DFT results

ωB97M-V//ωB97X-D3(BJ) gives gaseous TeMe(NCO) (name: (isocyanato)(methyl)tellurium) a change in cation energy upon geometry optimization from the neutral structure of -0.13 eV and a ΔE_relax (anion, neutral geometry → anion geometry) of -1.19 eV.
ωB97M-V//ωB97X-D3(BJ) predicts that gaseous InCl2(NSi2H6) (name: dichloro(disilylamido)indium) (remark: the ion is at best metastable) has a change in cation energy upon geometry optimization from the neutral structure of -0.67 eV.
ωB97M-V//ωB97X-D3(BJ) gives gaseous SbH2Br (name: bromodihydridoantimony) an energy change on relaxation and rearrangement of the cation after vertical ionization of -0.62 eV and a ΔE_relax (anion, neutral geometry → anion geometry) of -0.88 eV.
ωB97M-V//ωB97X-D3(BJ) gives gaseous Co(SiCl3)(CO)3 (name: tricarbonyl(trichlorosilyl)cobalt) a change in cation energy upon geometry optimization from the neutral structure of -0.84 eV and a ΔE_relax (anion, neutral geometry → anion geometry) of -1.72 eV.
ωB97M-V//ωB97X-D3(BJ) predicts that gaseous PbOCl (name: chlorooxolead) has an energy change on relaxation and rearrangement of the cation after vertical ionization of -2.04 eV and a ΔE_relax (anion, neutral geometry → anion geometry) of -0.50 eV.
ωB97M-V//ωB97X-D3(BJ) predicts that gaseous Se(OH)(OMe) (name: hydroxo(methoxo)selenium) has a change in cation energy upon geometry optimization from the neutral structure of -0.45 eV.
ωB97M-V//ωB97X-D3(BJ) predicts that gaseous Rh(chd) (name: (1,3-cyclohexadiene)rhodium) has a change in cation energy upon geometry optimization from the neutral structure of -0.18 eV and a ΔE_relax (anion, neutral geometry → anion geometry) of -0.02 eV.
ωB97M-V//ωB97X-D3(BJ) gives gaseous ReCl (name: rhenium monochloride) (remark: a ground state's spin is unsure) a change in cation energy upon geometry optimization from the neutral structure of -0.01 eV and a ΔE_relax (anion, neutral geometry → anion geometry) of -0.30 eV.
ωB97M-V//ωB97X-D3(BJ) predicts that gaseous HfHCl2 (name: dichlorohydridohafnium) has a change in cation energy upon geometry optimization from the neutral structure of -0.42 eV and a ΔE_relax (anion, neutral geometry → anion geometry) of 0.00 eV.
ωB97M-V//ωB97X-D3(BJ) gives gaseous BO (name: boron monoxide) a change in cation energy upon geometry optimization from the neutral structure of -0.01 eV and a ΔE_relax (anion, neutral geometry → anion geometry) of -0.04 eV.
ωB97M-V//ωB97X-D3(BJ) predicts that gaseous In(hfac) (name: (hexafluoroacetylacetonato)indium) has a change in cation energy upon geometry optimization from the neutral structure of -0.67 eV and a ΔE_relax (anion, neutral geometry → anion geometry) of -0.53 eV.
ωB97M-V//ωB97X-D3(BJ) gives gaseous CoF2Cl (name: chlorodifluorocobalt) (remark: a ground state's spin is unsure) a change in cation energy upon geometry optimization from the neutral structure of -0.34 eV.
ωB97M-V//ωB97X-D3(BJ) predicts that gaseous AlCl3(SMe2) (name: trichloro(dimethyl sulfide)aluminium) has an energy of the optimised cation (weakly bound fragments) relative to the cation at the neutral geometry of -1.16 eV.
ωB97M-V//ωB97X-D3(BJ) predicts that gaseous COS (name: carbonyl sulfide) has a change in cation energy upon geometry optimization from the neutral structure of -0.12 eV.
ωB97M-V//ωB97X-D3(BJ) gives gaseous Nb(NtBu)F3 (name: (tert-butylimido)trifluoroniobium) a change in cation energy upon geometry optimization from the neutral structure of -0.60 eV.
ωB97M-V//ωB97X-D3(BJ) predicts that gaseous ZrF4(C2H4) (name: (ethylene)tetrafluorozirconium) has an energy of the optimised cation (weakly bound fragments) relative to the cation at the neutral geometry of -1.44 eV.
ωB97M-V//ωB97X-D3(BJ) predicts that gaseous IrCp (name: (cyclopentadienyl)iridium) has a change in cation energy upon geometry optimization from the neutral structure of -0.23 eV and a ΔE_relax (anion, neutral geometry → anion geometry) of -0.12 eV.
ωB97M-V//ωB97X-D3(BJ) predicts that gaseous MgF (name: magnesium monofluoride) has a change in cation energy upon geometry optimization from the neutral structure of -0.05 eV and a ΔE_relax (anion, neutral geometry → anion geometry) of -0.04 eV.
ωB97M-V//ωB97X-D3(BJ) gives gaseous MgS (name: magnesium monosulfide) a change in cation energy upon geometry optimization from the neutral structure of -0.09 eV and a ΔE_relax (anion, neutral geometry → anion geometry) of -0.06 eV.
ωB97M-V//ωB97X-D3(BJ) predicts that gaseous B(NMe2) (name: (dimethylamido)boron) has a change in cation energy upon geometry optimization from the neutral structure of -0.15 eV.
ωB97M-V//ωB97X-D3(BJ) predicts that gaseous AlCl2(NEtMe) (name: dichloro(ethylmethylamido)aluminium) has a change in cation energy upon geometry optimization from the neutral structure of -0.43 eV.
ωB97M-V//ωB97X-D3(BJ) gives gaseous Ru(CO)(NH3) (name: ammine(carbonyl)ruthenium) (remark: a ground state's spin is unsure) a change in cation energy upon geometry optimization from the neutral structure of -0.24 eV.
ωB97M-V//ωB97X-D3(BJ) predicts that gaseous AlMe(NMe2)2 (name: bis(dimethylamido)(methyl)aluminium) has a change in cation energy upon geometry optimization from the neutral structure of -0.30 eV.
ωB97M-V//ωB97X-D3(BJ) predicts that gaseous GaMe3(AsH3) (name: (arsine)trimethylgallium) has a change in cation energy upon geometry optimization from the neutral structure of -1.03 eV.
ωB97M-V//ωB97X-D3(BJ) gives gaseous SiF2(OMe) (name: difluoro(methoxo)silicon) a change in cation energy upon geometry optimization from the neutral structure of -1.55 eV and a ΔE_relax (anion, neutral geometry → anion geometry) of -0.86 eV.
ωB97M-V//ωB97X-D3(BJ) predicts that gaseous SeO3 (name: selenium trioxide) has a change in cation energy upon geometry optimization from the neutral structure of -0.49 eV and a ΔE_relax (anion, neutral geometry → anion geometry) of -1.76 eV.
ωB97M-V//ωB97X-D3(BJ) predicts that gaseous Mo(CO)3(PH3) (name: tricarbonyl(phosphine)molybdenum) has a change in cation energy upon geometry optimization from the neutral structure of -0.38 eV and a ΔE_relax (anion, neutral geometry → anion geometry) of -0.09 eV.
ωB97M-V//ωB97X-D3(BJ) gives gaseous Cd(OH) (name: hydroxocadmium) a change in cation energy upon geometry optimization from the neutral structure of -0.07 eV and a ΔE_relax (anion, neutral geometry → anion geometry) of -0.10 eV.
ωB97M-V//ωB97X-D3(BJ) gives gaseous ZnCl(OSiH3) (name: chloro(siloxo)zinc) a change in cation energy upon geometry optimization from the neutral structure of -0.46 eV and a ΔE_relax (anion, neutral geometry → anion geometry) of -0.88 eV.
ωB97M-V//ωB97X-D3(BJ) gives gaseous Ni(EtCp)2 (name: bis(ethylcyclopentadienyl)nickel) a change in cation energy upon geometry optimization from the neutral structure of -0.40 eV and an anion energy change on relaxation from the neutral geometry (with rearrangement) of -0.47 eV.
ωB97M-V//ωB97X-D3(BJ) gives gaseous MoCp(allyl)(CO)2 (name: (allyl)dicarbonyl(cyclopentadienyl)molybdenum) a change in cation energy upon geometry optimization from the neutral structure of -0.40 eV.
ωB97M-V//ωB97X-D3(BJ) predicts that gaseous SiH3(OPh) (name: (phenoxy)silane) has a change in cation energy upon geometry optimization from the neutral structure of -0.36 eV.